At the r²SCAN level, tetragonal Ca-Au-Ga compound Ca5Au2Ga [I4/mcm] shows a unscreened plasma energy of free electrons of 2.59 eV, a lowest plasmon of 10.55 eV, a plasmonic quality −ε1/ε2 at 633 nm of 0.78, a sunlight absorbed by an opaque piece of 34 %, a daylight through a 10 nm film of 38 % and a width of hyperbolic range of 0.00 eV.

According to r²SCAN, NiCuSn4 [P4/mmm] has a unscreened plasma energy of free electrons of 6.43 eV, a least unscreened plasma energy over polarisations of 6.23 eV, a lowest plasmon of 14.13 eV, a plasmonic quality −ε1/ε2 at 633 nm of 0.68, a sunlight absorbed by an opaque piece of 28 % and a daylight through a 10 nm film of 17 %.

According to r²SCAN, Nb3SiB [Cmcm] has a unscreened plasma energy of free electrons of 2.97 eV, a least unscreened plasma energy over polarisations of 2.82 eV, a lowest plasmon of 20.30 eV, a sunlight absorbed by an opaque piece of 44 %, a daylight through a 10 nm film of 23 % and a width of hyperbolic range of 0.00 eV.

At the r²SCAN level, Cu2RuGa [P4/mmm] shows a unscreened plasma energy of free electrons of 4.50 eV, a least unscreened plasma energy over polarisations of 4.12 eV, a lowest plasmon of 16.39 eV, a plasmonic quality −ε1/ε2 at 633 nm of 0.01, a sunlight absorbed by an opaque piece of 45 % and a daylight through a 10 nm film of 24 %.